DFT results

compound	symmetry	theory	remark	CBM effective mass [m_e]
triclinic In$_3$ZnAsTe$_4$	P1	HISS	-	0.12
tetragonal Ga$_4$LuN$_5$	I4/m	r2SCAN	-	0.27
CsSiO6I	P312, no. 149	PBEsol	-	0.64
rhombohedral RhLiSe$_2$	R$\bar{3}$m	PBEsol	doubtful	0.31
rhombohedral Al$_4$BN$_5$	R3m	TM	-	0.39
monoclinic Sb$_4$Se$_4$Br$_3$Cl	Cm	rVV10	-	0.39
trigonal Sc$_2$GeSb$_2$Te$_7$	P$\bar{3}$m1	SCAN+rVV10	-	0.68
trigonal ScCsS$_2$	P$\bar{3}$m1	r2SCAN	-	0.59
monoclinic YTaO$_4$ (yttrium tantalate)	C2/m	r2SCAN+D3(BJ)-ATM	-	1.09
Na2SiGeH6	Pm	mBJ	-	0.60
tetragonal AlInCu$_2$S$_4$	I$\bar{4}$2m	r2SCAN	-	0.20
triclinic TlRb$_3$CsBr$_5$	P1	r2SCAN	doubtful	0.67
tetragonal Rb$_2$SBr$_4$	I4/mmm	HLE17	-	1.17
Ba2Ag2O3	C2/m	AK13	-	0.87
monoclinic Nb$_2$S$_5$	P2$_1$/m	rVV10	doubtful	0.45
trigonal Cd$_2$MgSSe$_2$	P3m1	TASK	-	0.25
Zr3TiN4O2	Amm2	PBEsol	doubtful: it relaxed to a cell whose proportions differ from the given one's by over 8%	0.32
monoclinic TaMg$_2$N$_3$	C2/m	r2SCAN	-	0.41
monoclinic In$_2$HgTeSe$_3$	Cm	r2SCAN	-	0.12
orthorhombic BAl$_3$P$_2$As$_2$	Pmm2	PBEsol	-	0.35
CdPb3SSeTe2	Cm	r2SCAN	-	0.27
orthorhombic Al$_3$GaP$_3$N	Pmm2	WC	-	0.19
orthorhombic PbSrO$_2$	Pmc2$_1$	rVV10	-	0.26
BaIn2Se4	I422	PBEsol	doubtful	0.32